Simulation summary

As, sheet
functional: PET-OMat-S (machine-learned potential)
mean in-plane Young's modulus of the sheet: 34.76 N/m

HfNI, two-dimensional structure
functional: PET-OMAD-S (machine-learned potential)
mean in-plane Young's modulus of the sheet: 145.2 N/m

InCl, two-dimensional structure
functional: LDA
mean in-plane Young's modulus of the sheet: 10.90 N/m

ZrSSe, two-dimensional structure
functional: PET-OMat-S+D3(BJ) (machine-learned potential)
mean in-plane Young's modulus of the sheet: 67.63 N/m